{"compound": "NaRhS2", "space_group": "P-3m1, trigonal", "system": "+2% [11-20] uniaxial strain", "method": "HSE06 hybrid DFT", "computed min. direct gap [eV]": 2.232}
{"compound": "CdMg2S2Se", "space_group": "Cmc2_1, orthorhombic", "method": "HSE06 hybrid DFT", "computed min. direct gap [eV]": 3.418}
{"compound": "wurtzite CdO", "space_group": "P63mc", "method": "HSE06 hybrid DFT", "computed min. direct gap [eV]": 1.116, "lab value": "CdO (Fm-3m): smallest direct gap 2.3 eV (approximate)"}
{"compound": "KNaMg2Bi2", "space_group": "P4mm, tetragonal", "method": "r2SCANh", "computed min. direct gap [eV]": 1.106}
{"compound": "Zn2TiPbO6", "space_group": "R3, rhombohedral", "method": "HSE06 hybrid DFT", "computed min. direct gap [eV]": 3.492}
{"compound": "Zn2Ga2O5", "space_group": "R3m, rhombohedral", "method": "SCAN", "computed min. direct gap [eV]": 1.625}
{"compound": "zinc-blende AlAs", "space_group": "F-43m, cubic", "method": "GW (G0W0@PBE)", "computed min. direct gap [eV]": 2.954, "lab value": "smallest direct gap 3.01 eV (300 K)"}
{"compound": "Cd3ZnTe3S", "space_group": "Pmm2, orthorhombic", "method": "DD-RSH-CAM+SOC", "computed min. direct gap [eV]": 1.387}